With RPBE//rev-vdW-DF2, we obtain for atomic C adsorbed on Si/Ti-terminated C54-TiSi2(131) (axes a < b < c) (remark: the same calculation in rev-vdW-DF2 missed its lab check; the surface itself rearranges) a formation energy (reference species: CH4(g), H2(g)) of 2.15 eV.

Calculations on a single F-for-O substitution in a low-density model of amorphous InGaZnO4 at 5.24 g/cm³ (original site bonds O–Ga 1.83 Å, O–Zn 1.98 Å, O–In 2.05 Å, EF = E_CBM, chemical potentials from ½F2 and ½O2) with HISS (remark: a learned potential made the glass; not checked against measurements; one site in one model) yield a formation energy in charge state +1 of -0.39 eV.